| Compound | System | Theory | Remark | Result |
|---|---|---|---|---|
| bare Cu(100) slab | reaction HfCp(NMe2)3 → C11H22HfN3* + H* (by C-H scission; HfCp(NMe2)3 = (cyclopentadienyl)tris(dimethylamido)hafnium), 1.01 nm² surface unit cell, gas-phase pressure of 10 Pa | transition-state theory on r2SCAN+rVV10 | this method missed its lab check on sticking probabilities; crowded by its periodic images | log10(k$_{rev}$/s⁻¹) at 250 °C 5.5; log10 of the reaction probability per surface collision at 250 °C -1.5 |
| bare Ru(0001) slab | reaction C7H18NSi* → CH2* + C6H16NSi* at a full inhibitor layer of (diethylamino)trimethylsilane (bound by SiMe3(NEt2) → SiC7H18N* + ½ H2; 1.9 per nm²), supercell area of 1.57 nm² | transition-state theory on optB88-vdW//r2SCAN+rVV10 | r2SCAN+rVV10 missed its lab check on layers' densities and losses; the products may lie far above their lowest places; with estimated vibrations | log10(k$_{rev}$/s⁻¹) at 250 °C 9.9 |
| a-Al$_{2}$O$_{3}$ (7.2 OH/nm²) | reaction O-H* + Ru(C6H6)(chd) → O-Ru(C6H6)(chd·H)* (Ru(C6H6)(chd) = (benzene)(1,3-cyclohexadiene)ruthenium), 1.11 nm² surface unit cell, gas-phase pressure of 10 Pa | transition-state theory on ωB97M-V//r2SCAN+rVV10 | r2SCAN+rVV10 missed its lab check on sticking probabilities; a lower path may exist; one patch of a glass that a learned potential made; other bonds change too; the slab has a lower form | log10(k$_{rev}$/s⁻¹) at 250 °C 3.7 |
| clean TiN(100) | reaction C12H28NSi* → CH3* + C11H25NSi* at a full inhibitor layer of (dimethylamino)dimethyl(octyl)silane (bound by SiMe2(nOct)(NMe2) → SiC12H28N* + ½ H2; 1.1 per nm²), supercell area of 1.78 nm² | transition-state theory on optB88-vdW//r2SCAN+rVV10 | r2SCAN+rVV10 missed its lab check on layers' densities and losses; a higher saddle may lie on the way; the products may lie far above their lowest places; the saddle may be that of another motion; with estimated vibrations | log10(k$_{rev}$/s⁻¹) at 250 °C 12.5 |